Task: estimate the vdW-DF3-opt2 result for BaSrSn2F12 in R-3m, rhombohedral (remark: doubtful: it includes the strain energy of another functional's geometry).
Answer: ΔE_mix vs. R-3m BaSnF6 and R-3m SrSnF6 -0.362 meV atom⁻¹